| compound | space group | system | functional | remark | result |
|---|---|---|---|---|---|
| scandium bismuth oxide Sc3BiO7 | Cmcm, orthorhombic | - | r2SCAN | - | mean atomic volume 12.1 Å3/atom |
| Mg2GaVO6 | R3 | on the lattice of Mg2InVO6 | evGW0@r2SCAN | - | calculated smallest direct gap 4.536 eV |
| C2H6Cl5TaTe | Cmc21, orthorhombic | at 3 GPa | r2SCAN+D3(BJ) | - | first-shell H bond distance (max.) 1.086 Å; relative change in volume ΔV/V0 -14.27 % |
| Mo2SSeTe2 | P3m1, trigonal | - | rev-vdW-DF2 | - | mean atomic volume 22.1 Å3/atom |
| Ta2Y3N5O2 | I4/mmm, tetragonal | at 5 GPa | HSE06 | - | calculated band gap 1.30 eV |
| Cd2Hg2S3Te | Pmmm | - | SCAN | doubtful: it includes the strain energy of another functional's geometry | ΔEf -0.28 eV per atom |
| strontium osmium oxide SrOs2O6 | P63/mcm, hexagonal | - | PBEsol | doubtful: two programs disagree under PBEsol | ΔEf -1.51 eV per atom |
| Cu2PtAl3 intermetallic | P4/mmm, tetragonal | - | PBEsol | without LO-TO splitting | highest-frequency Γ mode without LO–TO splitting 346 cm-1 |
| FePb4 intermetallic | P4/mcc, tetragonal | - | PBEsol | - | calculated band gap 0.00 eV |
| nickel ruthenium fluoride NiRuF6 | P312, trigonal | -3% uniaxial strain along [1-100], other dimensions held | AM05 | - | magnetic moment 0.50 μ_B/atom |
| potassium manganese zinc fluoride K3MnZn2F9 | P63/mmc, hexagonal | - | PBE+U | - | ΔEf -2.89 eV per atom |
| scandium gold sulfide ScAuS2 | R-3m, rhombohedral | - | PET-OMat-S (machine-learned potential) | - | mean atomic volume 19.4 Å3/atom |
| Ru8Mn4SbAs3 | Pm-3m, cubic | - | r2SCAN | - | mean atomic volume 13.9 Å3/atom |
| Pd6AuPt intermetallic | P4/mmm, tetragonal | - | HISS+SOC | - | calculated band gap 0.00 eV |
| C7H4BrNO | P21, monoclinic | - | LDA | - | calculated band gap 2.65 eV |
| barium titanium sulfide BaTiS3 | Pm-3m, cubic | - | TM | - | ΔEf -1.80 eV per atom |
| Sc5Ag4Zn intermetallic | P4/mmm, tetragonal | - | HSEsol | - | N(E) within ~0.2 eV of EF 0.576 states/eV per atom |
| Rh2Pd7 intermetallic | Fmmm, orthorhombic | - | LDA | - | N(E) within ~0.2 eV of EF 2.164 states/eV per atom |
| C6H4Br2O2Se | Pc, monoclinic | at 1 GPa | r2SCAN+D3(BJ) | - | calculated band gap 3.09 eV |
| Ca2Au4GaGe3 | P-4m2 | +1% uniaxial strain along [001], other dimensions held | r2SCAN | - | calculated band gap 0.00 eV |
| zirconium niobium magnesium carbide Zr3NbMg2C2 | P3m1, trigonal | - | WC | doubtful: it includes the strain energy of another functional's geometry | ΔEf -0.45 eV per atom |
| yttrium indium titanium oxide YInTi2O7 | Imma, orthorhombic | - | evGW0@r2SCAN | - | calculated smallest direct gap 2.913 eV |
| HfFe2In intermetallic | P4/mmm, tetragonal | - | r2SCAN | doubtful | lowest optical phonon frequency at Γ (imaginary shown as negative) 97.46 cm-1 |
| Ca3BaGe4O12 | Pm, monoclinic | - | HSE06 | - | calculated smallest direct gap 3.041 eV |